Computed values

Crystal & Symmetry & Theory & Result \\
\hline
InPd2La2 & No. 127 & phonons alone in r2SCAN, at 300 K & r2SCAN electron mean free path at 300 K, including any spin-orbit correction 3.6 nm; phonon-limited electrical resistivity at 300 K 56.69 uOhm cm \\
GaNb3C & No. 63 & phonons alone in r2SCAN, at 300 K & r2SCAN electron mean free path at 300 K, including any spin-orbit correction 4.2 nm; r2SCAN electron-phonon resistivity at 300 K, SOC-corrected where applicable 49.01 uOhm cm \\
ZrSc5N4 & No. 12 & phonons alone in r2SCAN, at 300 K & r2SCAN electron mean free path at 300 K, including any spin-orbit correction 7.7 nm; phonon-limited electrical resistivity at 300 K 35.30 uOhm cm \\
RuCoNdSi2 & No. 119 & phonons alone in r2SCAN, at 300 K & r2SCAN electron mean free path at 300 K, including any spin-orbit correction 10.1 nm; r2SCAN electron-phonon resistivity at 300 K, SOC-corrected where applicable 14.64 uOhm cm \\
Pb2Pd3Sb & No. 36 & the Boltzmann equation for a metal (on r2SCAN's electron-phonon coupling, with PBEsol's spin-orbit correction) & r2SCAN electron mean free path at 300 K, including any spin-orbit correction 5.8 nm; phonon-limited electrical resistivity at 300 K 44.61 uOhm cm; electrical resistivity of a square nanowire 8 nm wide at 300 K (r2SCAN, with any SOC correction) 72.1 uOhm cm; electron transport relaxation time τtr at 300 K (Drude model, r2SCAN, incl. any SOC correction) 7.9 fs; r2SCAN electrical resistivity anisotropy ratio (max/min, including any SOC correction) 1.18; ρph(300 K) along the best-conducting direction (r2SCAN, SOC-corrected where applicable) 40.93 uOhm cm \\
ZnTi3O & No. 63 & phonons alone in r2SCAN, at 300 K & r2SCAN electron mean free path at 300 K, including any spin-orbit correction 3.2 nm; r2SCAN electron-phonon resistivity at 300 K, SOC-corrected where applicable 44.98 uOhm cm \\
ZrHf2C2 & No. 166 & the Boltzmann equation for a metal (on r2SCAN's electron-phonon coupling, with PBEsol's spin-orbit correction) & r2SCAN electron mean free path at 300 K, including any spin-orbit correction 7.3 nm; r2SCAN electron-phonon resistivity at 300 K, SOC-corrected where applicable 27.62 uOhm cm; electrical resistivity of a square nanowire 8 nm wide at 300 K (r2SCAN, with any SOC correction) 41.7 uOhm cm; Drude relaxation time at 300 K 14.1 fs; r2SCAN electrical resistivity anisotropy ratio (max/min, including any SOC correction) 1.47; ρph(300 K) along the best-conducting direction (r2SCAN, SOC-corrected where applicable) 24.69 uOhm cm \\
MoTa2 & No. 139 & the Boltzmann equation for a metal (on r2SCAN's electron-phonon coupling, with PBEsol's spin-orbit correction) & r2SCAN electron mean free path at 300 K, including any spin-orbit correction 6.4 nm; r2SCAN electron-phonon resistivity at 300 K, SOC-corrected where applicable 13.84 uOhm cm; electrical resistivity of a square nanowire 8 nm wide at 300 K (r2SCAN, with any SOC correction) 18.9 uOhm cm; electron transport relaxation time τtr at 300 K (Drude model, r2SCAN, incl. any SOC correction) 8.5 fs; ratio of the largest to the smallest principal resistivity 2.18; intrinsic (phonon-limited) resistivity along the easy transport direction at 300 K 11.34 uOhm cm \\
Mo7Nb9 & No. 221 & phonons alone in r2SCAN, at 300 K & r2SCAN electron mean free path at 300 K, including any spin-orbit correction 12.6 nm; r2SCAN electron-phonon resistivity at 300 K, SOC-corrected where applicable 5.66 uOhm cm \\
IrScSi & No. 62 & the Boltzmann equation for a metal (on r2SCAN's electron-phonon coupling, with PBEsol's spin-orbit correction) & r2SCAN electron mean free path at 300 K, including any spin-orbit correction 5.7 nm; r2SCAN electron-phonon resistivity at 300 K, SOC-corrected where applicable 86.50 uOhm cm; electrical resistivity of a square nanowire 8 nm wide at 300 K (r2SCAN, with any SOC correction) 102.4 uOhm cm; electron transport relaxation time τtr at 300 K (Drude model, r2SCAN, incl. any SOC correction) 18.3 fs; ratio of the largest to the smallest principal resistivity 2.45; intrinsic (phonon-limited) resistivity along the easy transport direction at 300 K 66.61 uOhm cm \\
Sn2AuNi & No. 164 & the Boltzmann equation for a metal (on r2SCAN's electron-phonon coupling, with PBEsol's spin-orbit correction) & r2SCAN electron mean free path at 300 K, including any spin-orbit correction 10.9 nm; r2SCAN electron-phonon resistivity at 300 K, SOC-corrected where applicable 11.75 uOhm cm; electrical resistivity of a square nanowire 8 nm wide at 300 K (r2SCAN, with any SOC correction) 21.2 uOhm cm; Drude relaxation time at 300 K 10.7 fs; r2SCAN electrical resistivity anisotropy ratio (max/min, including any SOC correction) 2.34; ρph(300 K) along the best-conducting direction (r2SCAN, SOC-corrected where applicable) 9.51 uOhm cm \\
InAg3Cs2 & No. 51 & phonons alone in r2SCAN, at 300 K & r2SCAN electron mean free path at 300 K, including any spin-orbit correction 20.3 nm; r2SCAN electron-phonon resistivity at 300 K, SOC-corrected where applicable 55.60 uOhm cm \\
Zn3CuTe4 & No. 215 & the Boltzmann equation for a metal (on r2SCAN's electron-phonon coupling, with PBEsol's spin-orbit correction) & r2SCAN electron mean free path at 300 K, including any spin-orbit correction 9.0 nm; r2SCAN electron-phonon resistivity at 300 K, SOC-corrected where applicable 37.40 uOhm cm; electrical resistivity of a square nanowire 8 nm wide at 300 K (r2SCAN, with any SOC correction) 57.8 uOhm cm; electron transport relaxation time τtr at 300 K (Drude model, r2SCAN, incl. any SOC correction) 18.3 fs; ratio of the largest to the smallest principal resistivity 1.00; intrinsic (phonon-limited) resistivity along the easy transport direction at 300 K 37.40 uOhm cm \\
Hg4Na3Rb & No. 51 & the Boltzmann equation for a metal (on r2SCAN's electron-phonon coupling, with PBEsol's spin-orbit correction) & r2SCAN electron mean free path at 300 K, including any spin-orbit correction 5.5 nm; r2SCAN electron-phonon resistivity at 300 K, SOC-corrected where applicable 51.48 uOhm cm; electrical resistivity of a square nanowire 8 nm wide at 300 K (r2SCAN, with any SOC correction) 49.3 uOhm cm; electron transport relaxation time τtr at 300 K (Drude model, r2SCAN, incl. any SOC correction) 7.6 fs; ratio of the largest to the smallest principal resistivity 2.89; intrinsic (phonon-limited) resistivity along the easy transport direction at 300 K 33.23 uOhm cm \\
Hg3PtCs & No. 221 & the Boltzmann equation for a metal (on r2SCAN's electron-phonon coupling, with PBEsol's spin-orbit correction) & r2SCAN electron mean free path at 300 K, including any spin-orbit correction 10.9 nm; phonon-limited electrical resistivity at 300 K 22.26 uOhm cm; electrical resistivity of a square nanowire 8 nm wide at 300 K (r2SCAN, with any SOC correction) 35.2 uOhm cm; electron transport relaxation time τtr at 300 K (Drude model, r2SCAN, incl. any SOC correction) 9.6 fs; r2SCAN electrical resistivity anisotropy ratio (max/min, including any SOC correction) 1.00; ρph(300 K) along the best-conducting direction (r2SCAN, SOC-corrected where applicable) 22.26 uOhm cm \\
NiPdSi2 & P21/m & phonons alone in r2SCAN, at 300 K & r2SCAN electron mean free path at 300 K, including any spin-orbit correction 9.0 nm; phonon-limited electrical resistivity at 300 K 15.64 uOhm cm \\